Relaxed structures from a DFT study of interstitial O near the interface of Al2O3 on cation-terminated In0.5Ga0.5As(001)

They can include metastable forms and reference structures, such as a clean host or a free molecule. Learned potentials proposed many of the starting structures, and made any amorphous part.

A periodic cell (Al58As48Ga28H2In28O99, charge -1, net moment 1 μB), relaxed in r2SCAN:
263
Lattice="11.849 0 0 0 11.7451 0 0.4268 0.5867 31.418" pbc="T T T"
In 0.499 0.138 0.044
Ga 9.134 3.13 0.089
O 7.978 10.673 0.108
Ga 2.697 3.356 0.269
In 11.369 6.684 0.308
In 6.193 0.088 0.449
O 7.676 6.773 0.475
Ga 2.914 9.172 0.85
Ga 9.166 9.469 0.885
As 4.382 4.815 1.562
As 7.672 1.854 1.674
As 10.259 4.737 1.674
As 1.721 1.704 1.823
As 1.532 7.502 1.847
As 7.845 7.698 1.958
As 4.434 10.665 1.966
As 10.677 10.934 1.969
In 0.083 3.256 3.118
In 5.945 3.327 3.076
Ga 3.078 6.128 3.234
Ga 9.035 0.425 3.267
In 5.979 9.024 3.292
Ga 3.045 0.393 3.394
Ga 9.004 6.094 3.38
In 0.126 9.163 3.356
As 7.674 10.555 4.641
As 4.511 1.832 4.727
As 10.345 1.892 4.743
As 1.712 4.649 4.674
As 7.55 4.655 4.73
As 4.345 7.634 4.759
As 10.395 7.617 4.776
As 1.741 10.594 4.819
In 6.079 0.271 6.146
In 11.927 0.352 6.179
Ga 3.077 3.235 6.177
Ga 8.958 3.262 6.224
In 0.164 6.138 6.194
In 6.002 6.18 6.19
Ga 8.99 9.107 6.175
Ga 3.072 9.127 6.267
As 7.612 7.659 7.646
As 10.345 10.585 7.635
As 1.707 1.787 7.655
As 7.623 1.753 7.668
As 4.418 4.7 7.659
As 10.351 4.719 7.661
As 1.706 7.638 7.69
As 4.464 10.601 7.671
Ga 3.063 0.308 9.11
Ga 8.992 0.288 9.123
In 6.022 3.234 9.127
In 11.938 3.233 9.126
Ga 3.068 6.162 9.126
Ga 8.984 6.187 9.101
In 6.019 9.105 9.141
In 11.918 9.107 9.12
As 10.357 1.745 10.599
As 4.418 1.771 10.591
As 1.675 4.73 10.585
As 7.634 4.723 10.576
As 4.436 7.599 10.598
As 10.344 7.619 10.601
As 1.677 10.584 10.563
As 7.629 10.566 10.596
In 6.058 0.329 12.047
Ga 3.04 3.258 12.014
Ga 8.996 3.251 12.025
Ga 3.004 9.06 11.98
In 11.942 0.27 12.087
In 6.054 6.162 12.093
In 11.944 6.17 12.106
Ga 8.969 9.071 12.051
As 4.398 10.524 13.364
As 1.66 1.842 13.49
As 7.638 1.838 13.511
As 4.419 4.679 13.508
As 10.32 10.511 13.521
As 10.363 4.661 13.562
As 7.657 7.611 13.591
As 1.671 7.671 13.573
Ga 3.074 0.291 14.747
Ga 8.993 0.316 14.904
Ga 3.05 6.138 14.944
In 5.987 9.16 14.905
In 5.967 3.209 15.02
In 11.94 3.235 15.116
Ga 9.018 6.087 15.073
In 11.801 9.005 15.081
As 1.609 10.719 16.208
As 4.496 1.483 16.335
As 7.461 10.787 16.314
As 4.496 7.581 16.387
As 10.373 1.602 16.509
As 7.645 4.558 16.534
As 1.773 4.728 16.501
As 10.372 7.454 16.696
Ga 2.891 9.066 17.407
Ga 8.751 9.132 17.498
Ga 3.068 2.922 17.62
In 6.413 6.458 17.793
In 0.426 0.489 18.023
Ga 8.884 2.849 18.009
O 1.522 8.007 18.147
In 6.086 0.413 18.279
In 0.465 6.195 18.302
O 7.375 8.177 18.391
O 1.624 2.13 18.582
O 7.866 1.516 18.924
O 4.341 3.337 18.939
H 9.652 3.741 19.022
O 2.804 10.034 19.089
O 8.745 10.181 19.128
O 3.383 6.029 19.508
O 4.331 0.706 19.596
Al 1.352 8.989 19.582
O 5.721 10.248 19.68
O 0.745 4.632 19.766
Al 4.591 4.845 19.779
O 6.083 5.835 19.789
Al 7.22 9.31 19.76
O 11.499 9.337 19.826
O 11.676 11.762 19.958
Al 1.164 2.962 20.064
Al 10.2 10.65 20.123
Al 4.043 10.791 20.138
O 11.802 6.966 20.475
Al 4.385 2.252 20.565
Al 8.034 1.481 20.739
O 11.478 2.506 20.805
O 6.29 2.206 20.89
O 2.273 8.322 20.941
Al 3.114 6.819 20.992
O 9.595 0.498 21.112
O 2.613 2.932 21.082
Al 0.48 5.519 21.248
O 7.212 8.217 21.192
Al 11.017 8.346 21.332
O 4.769 4.028 21.368
Al 6.215 6.72 21.356
O 9.606 9.556 21.416
O 8.583 3.103 21.496
Al 11.442 0.852 21.631
O 3.209 10.616 21.796
Al 10.314 3.288 21.932
Al 6.725 3.694 21.9
O 7.361 11.922 21.9
O 2.145 5.664 21.992
O 4.568 6.932 21.981
O 4.322 1.202 22.16
O 10.979 4.91 22.229
O 1.271 0.921 22.374
Al 3.087 4.078 22.426
O 6.939 5.442 22.353
O 9.91 7.394 22.461
Al 8.509 8.556 22.491
O 0.348 9.054 22.515
Al 2.166 9.248 22.461
Al 6.003 1.088 22.589
Al 8.995 11.485 22.794
Al 2.894 12.104 22.803
O 10.877 11.443 23.033
O 11.037 2.306 23.229
O 6.532 2.697 23.348
Al 10.292 6.031 23.483
O 1.624 3.74 23.599
O 2.886 8.091 23.621
O 4.173 4.741 23.694
O 8.562 9.963 23.668
Al 1.069 2.049 23.784
Al 3.819 6.553 23.805
O 7.622 7.683 23.821
Al 11.813 10.218 23.818
O 8.847 1.171 23.924
Al 7.273 5.989 24.042
O 1.798 10.328 24.062
O 8.96 5.167 24.215
O 2.819 1.277 24.343
O 11.766 6.349 24.437
O 6.185 12.198 24.354
Al 7.342 1.771 24.587
Al 1.2 5.098 24.723
O 5.3 6.811 24.717
Al 10.338 1.648 24.87
Al 8.182 8.926 25.092
Al 2.406 8.975 25.083
O 12.115 1.412 25.214
Al 5.058 4.604 25.227
O 6.815 4.767 25.236
O 11.03 9.536 25.234
O 2.642 5.938 25.25
O 6.362 9.533 25.367
O 9.484 7.542 25.544
O 10.265 3.332 25.749
Al 8.567 4.12 25.675
Al 11.411 7.752 25.706
Al 6.088 11.209 25.826
Al 3.711 1.428 25.87
O 4.658 2.981 25.947
Al 5.396 8.159 25.882
O 7.849 2.503 26.055
O 1.253 8.296 26.199
O 3.731 8.765 26.194
O 9.766 12.205 26.225
O 1.053 4.283 26.297
O 4.584 11.769 26.518
O 8.591 9.68 26.688
Al 10.291 10.476 26.707
Al 0.753 1.012 26.83
O 4.547 5.318 26.881
Al 2.624 5.09 27.026
O 6.582 7.454 27.042
O 2.411 1.453 27.107
Al 11.435 3.645 27.076
Al 9.382 6.638 27.056
O 11.147 6.56 27.063
O 12.092 11.146 27.078
O 8.765 5.007 27.222
O 6.961 12.023 27.18
Al 8.491 1.218 27.322
Al 2.586 8.08 27.579
Al 4.881 3.618 27.717
O 11.575 2.048 27.846
O 1.901 6.435 27.989
Al 7.617 8.818 28.028
Al 5.613 6.297 28.072
O 3.128 3.777 28.188
O 10.805 9.419 28.223
O 4.152 7.537 28.344
Al 5.436 12.047 28.349
O 6.313 4.554 28.42
O 6.024 9.678 28.417
O 4.933 2.045 28.454
O 8.896 2.596 28.48
Al 12.09 6.197 28.481
O 8.843 7.45 28.454
Al 12.183 10.396 28.649
Al 3.103 1.913 28.739
Al 8.065 4.135 28.652
O 11.767 4.471 28.676
O 1.937 9.497 28.687
O 9.269 11.991 28.763
O 3.729 11.856 29.126
Al 10.546 1.419 29.197
Al 5.174 8.508 29.407
Al 9.944 8.461 29.493
O 8.403 9.486 29.515
O 6.139 7.034 29.674
O 11.358 7.14 29.717
Al 3.022 10.436 29.747
O 11.743 11.776 29.726
Al 8.117 11.149 29.784
O 6.551 11.999 29.824
O 1.75 2.113 29.896
Al 0.671 3.523 30.011
O 8.381 4.618 30.343
O 10.922 2.663 30.559
O 4.161 9.326 30.57
H 4.157 3.308 30.698
O 1.515 4.639 31.055
O 10.537 8.956 31.152
O 2.146 10.779 31.23
In 6.834 5.897 31.26

A periodic cell (Al58As48Ga28H2In28O99), relaxed in r2SCAN:
263
Lattice="11.849 0 0 0 11.7451 0 0.4268 0.5867 31.418" pbc="T T T"
In 0.363 0.093 0.03
In 6.54 5.347 0.017
Ga 9.074 2.997 0.128
Ga 2.578 3.285 0.245
O 5.73 8.218 0.236
In 11.643 6.457 0.27
In 6.091 0.037 0.357
Ga 8.9 9.217 0.379
Ga 2.987 9.225 0.79
As 7.127 7.684 1.184
As 4.339 4.675 1.521
As 10.253 4.68 1.636
As 7.603 1.742 1.669
As 10.401 10.688 1.726
As 1.622 1.632 1.81
As 1.647 7.497 1.805
As 4.452 10.654 2.027
In 5.874 3.195 3.058
In 0.049 9.126 3.149
Ga 9.017 0.299 3.176
In 0.044 3.184 3.157
Ga 3.14 6.096 3.182
In 6.059 8.945 3.27
Ga 2.99 0.334 3.374
Ga 9.12 5.773 3.491
As 1.697 4.642 4.62
As 10.295 7.595 4.63
As 7.644 10.529 4.643
As 4.426 1.776 4.739
As 10.288 1.784 4.702
As 7.456 4.554 4.728
As 4.369 7.594 4.725
As 1.639 10.511 4.733
In 6.023 0.226 6.132
In 11.893 0.281 6.15
In 0.103 6.117 6.109
Ga 3.026 3.221 6.164
Ga 8.927 3.162 6.209
In 5.97 6.15 6.201
Ga 3.009 9.074 6.186
Ga 8.943 9.069 6.15
As 1.663 1.742 7.622
As 10.321 4.673 7.602
As 1.648 7.601 7.635
As 7.593 7.617 7.637
As 4.399 10.541 7.625
As 10.314 10.531 7.619
As 7.573 1.699 7.665
As 4.38 4.665 7.652
Ga 8.963 0.242 9.109
Ga 3.034 0.274 9.082
In 5.991 3.206 9.119
In 11.911 3.202 9.1
Ga 3.022 6.136 9.095
Ga 8.977 6.146 9.081
In 5.981 9.079 9.116
In 11.899 9.073 9.104
As 1.652 10.559 10.547
As 4.39 1.736 10.571
As 10.33 1.716 10.577
As 1.645 4.702 10.563
As 7.611 4.698 10.557
As 4.399 7.574 10.572
As 10.329 7.583 10.584
As 7.597 10.531 10.581
In 6.04 0.31 12.037
Ga 3.019 3.235 11.996
Ga 8.983 3.234 12.015
Ga 8.95 9.041 12.035
Ga 2.997 9.052 11.972
In 11.929 0.26 12.078
In 11.933 6.149 12.099
In 6.037 6.152 12.077
As 4.389 10.512 13.364
As 1.65 1.829 13.486
As 7.624 1.823 13.497
As 4.403 4.664 13.487
As 10.305 10.49 13.5
As 10.351 4.647 13.555
As 7.641 7.597 13.586
As 1.66 7.662 13.556
Ga 3.072 0.286 14.751
Ga 8.993 0.306 14.895
Ga 3.054 6.142 14.935
In 5.985 9.157 14.911
In 5.965 3.212 15.013
In 11.935 3.231 15.114
Ga 9.012 6.078 15.071
In 11.805 9.012 15.078
As 1.609 10.723 16.217
As 4.504 1.48 16.331
As 7.47 10.78 16.318
As 4.493 7.584 16.392
As 10.379 1.591 16.498
As 7.64 4.561 16.532
As 1.773 4.734 16.489
As 10.379 7.452 16.691
Ga 2.898 9.08 17.427
Ga 8.771 9.137 17.521
Ga 3.089 2.936 17.618
In 6.428 6.48 17.796
In 0.443 0.51 18.035
Ga 8.894 2.841 17.997
O 1.529 8.03 18.175
In 6.104 0.415 18.289
In 0.501 6.217 18.31
O 7.389 8.194 18.411
O 1.642 2.157 18.577
O 7.887 1.506 18.918
O 4.365 3.363 18.926
H 9.667 3.737 19
O 2.823 10.049 19.102
O 8.778 10.182 19.148
O 3.422 6.064 19.506
O 4.352 0.726 19.586
Al 1.369 9.003 19.622
O 5.747 10.274 19.683
O 0.776 4.668 19.767
Al 4.621 4.868 19.775
O 6.115 5.858 19.791
Al 7.246 9.33 19.785
O 11.515 9.363 19.862
O 11.702 11.788 19.964
Al 1.192 2.993 20.065
Al 10.226 10.677 20.147
Al 4.062 10.814 20.149
O 11.844 7.006 20.496
Al 4.413 2.275 20.559
Al 8.067 1.488 20.74
O 11.504 2.534 20.793
O 6.321 2.211 20.878
Al 3.158 6.852 20.994
O 2.316 8.354 20.973
O 9.629 0.519 21.119
O 2.647 2.97 21.077
O 7.247 8.242 21.221
Al 0.522 5.553 21.257
O 4.816 4.046 21.355
Al 6.258 6.737 21.361
Al 11.047 8.382 21.373
O 8.611 3.123 21.476
O 9.627 9.61 21.471
Al 11.464 0.887 21.647
O 3.242 10.647 21.811
Al 10.34 3.318 21.92
Al 6.755 3.709 21.886
O 7.39 11.919 21.888
O 2.191 5.697 21.991
O 4.614 6.968 21.986
O 4.349 1.229 22.147
O 11.014 4.936 22.222
O 6.995 5.458 22.348
O 1.298 0.948 22.37
Al 3.129 4.108 22.433
O 9.933 7.422 22.482
Al 8.531 8.583 22.539
O 0.394 9.085 22.544
Al 2.214 9.278 22.504
Al 6.034 1.103 22.565
Al 9.031 11.471 22.799
Al 2.923 12.144 22.806
O 10.913 11.465 23.057
O 11.059 2.32 23.207
O 6.567 2.709 23.33
Al 10.348 6.054 23.489
O 1.649 3.775 23.589
O 4.23 4.789 23.67
O 2.965 8.137 23.662
O 8.579 9.977 23.727
Al 1.09 2.085 23.776
Al 3.868 6.59 23.784
O 8.867 1.18 23.904
O 7.651 7.692 23.872
Al 11.868 10.25 23.851
Al 7.379 5.978 24.031
O 1.856 10.348 24.103
O 9.029 5.165 24.222
O 6.194 0.468 24.327
O 2.836 1.353 24.325
O 11.826 6.387 24.418
Al 7.365 1.779 24.567
Al 1.236 5.127 24.718
O 5.321 6.798 24.77
Al 10.354 1.643 24.852
Al 2.474 8.986 25.149
O 12.132 1.446 25.205
Al 5.097 4.766 25.241
O 6.871 4.798 25.242
O 2.7 5.937 25.236
Al 8.228 8.93 25.162
O 11.053 9.551 25.239
O 6.387 9.56 25.437
O 9.539 7.535 25.58
O 10.28 3.323 25.735
Al 8.592 4.109 25.687
Al 11.488 7.788 25.725
Al 6.045 11.248 25.796
Al 3.694 1.566 25.858
O 4.628 3.132 25.949
Al 5.481 8.141 25.938
O 7.853 2.494 26.052
O 1.308 8.317 26.221
O 9.765 12.196 26.204
O 1.071 4.335 26.302
O 3.815 8.744 26.276
O 4.555 11.879 26.491
Al 10.33 10.482 26.718
Al 0.749 1.06 26.829
O 8.664 9.637 26.783
O 4.6 5.458 26.94
Al 2.693 5.156 26.982
O 11.253 6.524 27.027
O 12.117 11.183 27.046
O 2.387 1.58 27.088
Al 11.45 3.648 27.058
Al 9.494 6.577 27.058
O 6.693 7.502 27.119
O 6.904 12.029 27.161
Al 8.462 1.183 27.305
O 8.826 4.969 27.25
Al 4.886 3.754 27.719
Al 2.804 8.138 27.737
O 11.527 2.048 27.848
O 2.07 6.494 27.997
O 3.124 3.884 28.195
Al 5.688 6.395 28.191
Al 7.853 8.68 28.158
O 10.961 9.342 28.164
Al 5.37 12.262 28.291
O 4.893 2.193 28.438
O 6.352 4.588 28.428
Al 0.404 6.159 28.398
O 8.873 2.553 28.51
O 9.05 7.357 28.518
O 4.389 7.701 28.578
Al 0.406 10.411 28.593
Al 3.058 2.047 28.73
Al 8.071 4.122 28.684
O 11.783 4.473 28.654
O 2.011 9.572 28.666
O 9.15 11.898 28.703
O 6.525 9.672 28.865
O 3.684 11.993 29.073
Al 10.427 1.361 29.153
Al 10.256 8.349 29.485
Al 7.844 10.955 29.593
O 11.629 7.09 29.68
O 8.802 9.419 29.7
Al 3.028 10.565 29.727
O 11.69 11.753 29.672
O 6.444 12.13 29.732
O 6.39 6.951 29.756
O 1.701 2.16 29.904
Al 5.519 8.563 29.905
Al 0.573 3.512 30.012
O 8.361 4.575 30.417
O 4.117 9.47 30.509
O 10.853 2.617 30.553
H 4.053 3.292 30.664
O 1.394 4.659 31.083
O 10.699 8.677 31.232
O 2.147 10.858 31.232
O 8.204 11.225 31.35

A periodic cell (Al58As48Ga28H2In28O99, charge +2), relaxed in r2SCAN:
263
Lattice="11.849 0 0 0 11.7451 0 0.4268 0.5867 31.418" pbc="T T T"
In 0.484 0.135 0
Ga 9.113 3.125 0.089
O 7.974 10.685 0.087
Ga 2.63 3.285 0.184
In 11.397 6.67 0.274
In 6.19 0.094 0.425
O 7.575 6.779 0.545
Ga 2.928 9.179 0.834
Ga 9.154 9.473 0.83
As 4.367 4.706 1.554
As 7.679 1.832 1.686
As 10.249 4.756 1.66
As 1.696 1.686 1.839
As 1.562 7.489 1.826
As 7.841 7.716 1.988
As 4.439 10.681 1.958
As 10.673 10.919 1.969
In 0.068 3.281 3.098
In 5.98 3.301 3.108
Ga 3.122 6.128 3.199
Ga 9.058 0.443 3.277
In 0.147 9.146 3.336
In 5.994 9.098 3.317
Ga 3.047 0.385 3.394
Ga 9.012 6.092 3.386
As 1.736 4.653 4.638
As 4.508 1.826 4.73
As 10.37 1.905 4.744
As 7.566 4.656 4.748
As 4.383 7.635 4.731
As 7.7 10.586 4.662
As 10.407 7.625 4.767
As 1.75 10.581 4.81
In 6.082 0.3 6.169
In 0.09 0.353 6.175
Ga 3.082 3.245 6.176
Ga 8.972 3.263 6.234
In 0.185 6.145 6.177
In 6.012 6.19 6.194
Ga 9.018 9.121 6.184
Ga 3.08 9.128 6.261
As 1.729 1.775 7.644
As 10.386 4.716 7.649
As 7.639 7.655 7.636
As 10.374 10.589 7.639
As 7.651 1.753 7.681
As 4.435 4.701 7.652
As 1.736 7.624 7.676
As 4.486 10.585 7.659
Ga 3.083 0.309 9.121
Ga 9.014 0.288 9.14
In 6.032 3.241 9.129
In 11.958 3.228 9.132
Ga 3.088 6.163 9.138
Ga 9.014 6.192 9.102
In 11.94 9.104 9.116
In 6.041 9.103 9.15
As 10.388 1.738 10.601
As 4.448 1.762 10.584
As 1.704 4.718 10.579
As 7.661 4.717 10.559
As 4.466 7.592 10.595
As 10.382 7.608 10.593
As 1.704 10.568 10.552
As 7.659 10.552 10.594
Ga 3.062 3.252 12.026
Ga 9.021 3.256 12.033
Ga 3.032 9.059 11.996
In 6.079 0.321 12.057
In 11.967 0.267 12.102
In 6.083 6.158 12.105
In 11.966 6.158 12.117
Ga 8.995 9.063 12.063
As 4.427 10.517 13.364
As 1.69 1.834 13.491
As 7.666 1.831 13.496
As 4.449 4.669 13.501
As 10.353 10.494 13.516
As 10.388 4.654 13.563
As 7.692 7.598 13.589
As 1.7 7.658 13.561
Ga 3.104 0.286 14.767
Ga 9.018 0.311 14.911
In 6.005 9.146 14.916
In 6.002 3.21 15.034
Ga 3.081 6.135 14.96
In 11.948 3.221 15.135
Ga 9.049 6.085 15.1
In 11.831 8.998 15.1
As 1.633 10.718 16.204
As 4.527 1.486 16.333
As 7.472 10.786 16.296
As 4.519 7.573 16.393
As 10.392 1.584 16.511
As 7.676 4.556 16.538
As 1.788 4.719 16.488
As 10.404 7.452 16.701
Ga 2.918 9.07 17.419
Ga 8.77 9.136 17.508
Ga 3.079 2.912 17.637
In 6.439 6.452 17.813
In 0.447 0.471 18.044
Ga 8.898 2.822 18.026
O 1.526 8.029 18.13
In 6.09 0.407 18.317
In 0.541 6.197 18.342
O 7.389 8.185 18.382
O 1.624 2.132 18.57
O 7.865 1.501 18.92
O 4.348 3.345 18.93
H 9.667 3.72 19.024
O 2.816 10.042 19.081
O 8.749 10.197 19.11
O 3.35 6.027 19.498
O 4.325 0.716 19.579
Al 1.352 9.006 19.578
O 5.739 10.279 19.652
O 0.737 4.621 19.762
Al 4.572 4.852 19.782
O 6.061 5.847 19.784
Al 7.232 9.317 19.762
O 11.494 9.337 19.806
O 11.678 11.763 19.962
Al 1.158 2.951 20.067
Al 10.199 10.655 20.127
Al 4.045 10.803 20.144
O 11.802 6.956 20.451
Al 4.384 2.255 20.572
Al 8.027 1.479 20.749
O 11.467 2.504 20.796
O 6.284 2.205 20.879
O 2.266 8.326 20.928
Al 3.099 6.819 20.992
O 9.588 0.494 21.108
O 2.611 2.929 21.074
O 7.198 8.222 21.183
Al 0.467 5.511 21.25
Al 11.008 8.339 21.317
O 4.761 4.027 21.362
Al 6.205 6.725 21.361
O 9.593 9.541 21.393
O 8.574 3.102 21.487
Al 11.43 0.861 21.647
O 3.205 10.613 21.787
Al 10.303 3.288 21.927
Al 6.716 3.693 21.897
O 7.351 11.92 21.901
O 2.131 5.661 21.986
O 4.554 6.927 21.974
O 4.315 1.19 22.151
O 10.967 4.908 22.226
O 6.93 5.44 22.347
O 1.264 0.922 22.372
Al 3.074 4.076 22.427
O 9.903 7.388 22.448
Al 8.503 8.552 22.484
O 0.338 9.053 22.498
Al 2.157 9.246 22.455
Al 5.993 1.081 22.598
Al 8.982 11.489 22.801
Al 2.884 12.097 22.804
O 10.863 11.44 23.032
O 11.025 2.295 23.215
O 6.518 2.695 23.343
Al 10.278 6.03 23.479
O 1.612 3.74 23.594
O 2.876 8.086 23.615
O 4.162 4.739 23.689
O 8.557 9.96 23.659
Al 1.066 2.049 23.784
Al 3.809 6.55 23.801
O 7.609 7.682 23.811
Al 11.803 10.211 23.807
O 8.83 1.177 23.926
Al 7.261 5.988 24.039
O 1.789 10.325 24.05
O 8.948 5.168 24.218
O 2.81 1.275 24.342
O 6.169 0.456 24.362
O 11.754 6.351 24.431
Al 7.325 1.779 24.592
Al 1.188 5.101 24.716
O 5.293 6.802 24.714
Al 10.326 1.651 24.862
Al 8.173 8.927 25.083
Al 2.397 8.972 25.076
O 12.102 1.432 25.216
Al 5.046 4.606 25.223
O 6.803 4.766 25.237
O 2.633 5.936 25.249
O 11.02 9.535 25.228
O 6.355 9.534 25.369
O 9.465 7.545 25.539
O 10.244 3.33 25.748
Al 8.549 4.122 25.676
Al 11.398 7.754 25.695
Al 6.076 11.209 25.829
Al 3.698 1.429 25.867
Al 5.387 8.157 25.87
O 4.641 2.985 25.953
O 7.829 2.505 26.069
O 1.243 8.299 26.198
O 3.723 8.76 26.19
O 9.756 12.213 26.224
O 1.039 4.288 26.295
O 4.574 11.776 26.533
O 8.583 9.681 26.687
Al 10.279 10.48 26.693
Al 0.738 1.023 26.826
O 4.533 5.319 26.884
Al 2.611 5.092 27.016
Al 9.364 6.635 27.045
O 2.397 1.457 27.109
Al 11.418 3.65 27.061
O 11.129 6.563 27.05
O 6.563 7.458 27.052
O 12.077 11.156 27.07
O 8.746 5.002 27.234
O 6.946 12.021 27.189
Al 8.473 1.22 27.313
Al 2.575 8.081 27.569
Al 4.863 3.624 27.716
O 11.572 2.062 27.862
O 1.895 6.435 27.986
Al 7.614 8.816 28.021
Al 5.587 6.302 28.068
O 3.107 3.781 28.198
O 10.798 9.421 28.217
Al 5.416 12.062 28.338
O 6.289 4.562 28.445
O 4.138 7.547 28.354
O 6.035 9.684 28.438
O 4.92 2.058 28.468
O 8.886 2.596 28.507
Al 12.081 6.201 28.454
O 8.834 7.442 28.454
Al 12.174 10.4 28.631
Al 3.089 1.919 28.729
Al 8.037 4.135 28.658
O 11.733 4.483 28.667
O 1.924 9.502 28.69
O 9.248 11.986 28.75
O 3.709 11.871 29.137
Al 10.498 1.436 29.178
Al 5.166 8.517 29.403
Al 9.944 8.457 29.472
O 8.404 9.475 29.527
O 6.112 7.029 29.688
O 11.359 7.139 29.705
Al 3.008 10.441 29.739
O 11.719 11.781 29.722
Al 8.089 11.14 29.753
O 6.532 12.006 29.823
O 1.751 2.136 29.927
Al 0.628 3.526 29.982
O 8.297 4.601 30.391
O 10.891 2.67 30.565
O 4.157 9.341 30.57
H 4.176 3.315 30.676
O 1.464 4.631 31.059
O 10.525 8.924 31.157
O 2.141 10.783 31.241
In 6.777 5.904 31.253
